First-principles data

Within rev-vdW-DF2, Si$_2$H$_6$/CoSi$_2$(111), clean surface, Si-Co-Si trilayer termination (coverage 0.91 per nm², reacted: split into SiH3 (on Co) and SiH3 (on Co and Si), 1 Si-Si bond opened) (remark: not checked against measurements; other products may be lower) is found to have an adsorption energy of the reacted state relative to the gas-phase molecule (negative if exothermic) of -1.95 eV.
Within r2SCAN, a Zn atom (bonded to 4 O and 1 H; to 4 O without the defect; 1.70 Å from the defect) at interstitial H (charge -1; as H on metal; nearest metals Zn at 1.6 Å, Zn at 1.7 Å, Zn at 2.9 Å, Ga at 3.0 Å and Zn at 3.2 Å) in amorphous gallium-zinc oxide (1:2 Ga:Zn) (remark: not checked against measurements; a learned potential made the glass; usually not the lowest form at this charge; without the cell's charged background, about 0.2 eV higher per unit of positive charge; with the core hole its sign may differ) is found to have an initial-state zinc 1s core-electron binding energy minus its mean value in the film without defects of 0.33 eV and an initial-state zinc 1s core-electron binding energy minus that of the same atom without the defect of 0.12 eV.